Formula, Symmetry, System, Functional, Remark, Result
Bi2O2(SO4), "C2/c, no. 15", substitutional Zr impurity at the Bi site, r2SCAN with HSE06 band edges, further charges may be stable, (+/-) transition level above the valence band 3.47 eV; (+/-) transition level below the conduction band 0.57 eV
Sr7Hf(BO3)6, R-3, B vacancy, r2SCAN with HSE06 band edges, further charges may be stable, (2+/+) double donor level above the valence band 0.61 eV; (2+/+) double donor level below the conduction band 5.51 eV; (+/0) donor level above the valence band 1.50 eV; (+/0) donor level below the conduction band 4.63 eV; (0/-) acceptor level above the valence band 2.37 eV; (0/-) acceptor level below the conduction band 3.76 eV
m-ZrO2, -, complex formed by a substitutional N impurity at the O site and the H interstitial, HSE06 hybrid DFT, -, (2+/0) transition level above the valence band 1.73 eV; (2+/0) transition level below the conduction band 3.47 eV; (0/2-) transition level above the valence band 4.47 eV; (0/2-) transition level below the conduction band 0.74 eV
bismuth tantalum oxide Bi7Ta3O18, "C2/m, no. 12", "missing O atom, on the 8j site with fractional coordinates 0.19, 0.2, 0.92", DD-RSH-CAM, "further charges may be stable; The perfect crystal gains by a distortion that a defect or a carrier set off in another calculation, so it is probably unstable at 0 K, and these numbers are for the undistorted form", (2+/0) transition level above the valence band 3.04 eV; (2+/0) transition level below the conduction band 1.15 eV
Y6SeO12, "R-3, no. 148", O self-interstitial, DD-RSH-CAM, further charges may be stable, (+/0) donor level above the valence band 1.49 eV; (+/0) donor level below the conduction band 3.94 eV; (0/2-) transition level above the valence band 3.20 eV; (0/2-) transition level below the conduction band 2.22 eV
monoclinic HfO2, "P2_1/c, no. 14", complex formed by a substitutional Ca impurity at the Hf site and a substitutional F impurity at the O site, r2SCAN meta-GGA, the host may rearrange around Ca_Hf–F_O(+1), (+/-) transition level above the valence band 0.13 eV
bismuth indium sulfide Bi4In2S9, "P-3c1, no. 165", "missing Bi atom, Wyckoff 4d, x = 1/3, y = 2/3, z = 0.02", r2SCAN+rVV10 with HSE06 band edges, further charges may be stable, (+/-) transition level above the valence band 0.30 eV; (+/-) transition level below the conduction band 0.96 eV; (-/3-) transition level above the valence band 0.35 eV; (-/3-) transition level below the conduction band 0.90 eV
HfSiO4, I41/amd, interstitial C, DD-RSH-CAM, further charges may be stable, (4+/2+) transition level above the valence band 3.54 eV; (4+/2+) transition level below the conduction band 5.38 eV; (2+/0) transition level above the valence band 4.29 eV; (2+/0) transition level below the conduction band 4.63 eV; (0/-) acceptor level above the valence band 5.47 eV; (0/-) acceptor level below the conduction band 3.44 eV